Calculated properties

Q: What does ωB97X-D3(BJ) give for the gas-phase oxidative addition Ir(acac)(CO)2 + HBr → IrH(acac)Br(CO)2 (acac: acetylacetonate) (remark: the path may end in a higher isomer of the product)?
A: The interatomic distance of the former Br–H bond in the product is 4.14 Å, the MBO(Br···H) for the cleaved bond in the product is 0.12, the newly formed Ir–Br bond distance in the product is 2.56 Å, the Ir–Br Mayer bond order in the product (new bond) is 0.59, the newly formed Ir–H bond distance in the product is 1.59 Å and the Ir–H Mayer bond order in the product (new bond) is 0.81.

Task: estimate the ωB97X-D3(BJ) result for the gas-phase reaction between Si(CH3)4 and atomic Br yielding Si(CH2)(CH3)3 and HBr by abstraction.
Answer: interatomic distance R(Br-H) of the newly created bond in the second product 1.42 Å, Mayer's bond order for the new bromine-hydrogen bond in the second-listed product 0.99 and charge on the bromine centre in the second product by Hirshfeld partitioning -0.10 e

Q: What does ωB97X-D3(BJ) give for the Ru(CH2CHCHCH2)(CO)2···HBr precursor complex on the gas-phase oxidative-addition pathway to RuH(CH2CHCHCH2)Br(CO)2 (spin multiplicity 1)?
A: The distance between the Br and H atoms whose bond is broken in the reaction is 1.43 Å, the Mayer bond index of the Br-H bond that the reaction cleaves is 0.95, the d(Ru–Br) for the bond formed by the reaction is 2.62 Å, the ruthenium-bromine bond order from Mayer analysis for the bond that the reaction forms is 0.41, the d(Ru–H) for the bond formed by the reaction is 3.29 Å and the ruthenium-hydrogen bond order from Mayer analysis for the bond that the reaction forms is 0.00.